At the r²SCAN+rVV10 level, the band of the bend of OH bonded to Si (the higher in wavenumber of 2 such; one mode per cell) at the reacting site after the step O-SiHCl2* + H2O → O-SiHCl(OH)* + HCl (earlier: SiHCl3 binds at O-H and loses Cl as HCl) on a-SiO2 with 4.1 surface OH sites per nm² (1.5 nm² supercell) (remark: not checked against measurements; one small patch, and a learned potential made the glass; the product may have lower forms) shows an IR intensity per cell with the field normal to the surface of 50 km/mol.

At the ωB97M(2)//PBE0-D3(BJ) level, the gas-phase reaction Zn(NEt2)2 → Zn(NHEt)(NEt2) + C2H4 (remark: not checked against measurements) shows an enthalpy of activation, ΔH‡, at T = 298 K for one step of 267.7 kJ mol⁻¹.

At the DD-r²SCAN level, an In vacancy in GaInO4Zn [P2/m, monoclinic] (cation-ordered model, 6-fold O-coordinated In site, mean neighbour distance 2.19 Å, spin moment 2 μB at charge -1 and 1 μB at charge -2) (remark: one charge is never the lowest (negative U); such values missed their lab check) shows a PL band width W(0 K) for electron capture by the -1 state of 0.52 eV and an emission FWHM at 0 K for hole capture in charge state -2 of 0.48 eV.

According to rev-vdW-DF2, the reaction Ru(C6H6)(chd)* + O* → Ru(cyclo[CH2CHCHCHCHCH])(C6H6)* + OH* on Ru(10-15) (chd: 1,3-cyclohexadiene) (remark: this method puts whole depositions too far uphill) has a reaction energy relative to isolated adsorbed species, without coadsorbate interactions of -1.68 eV.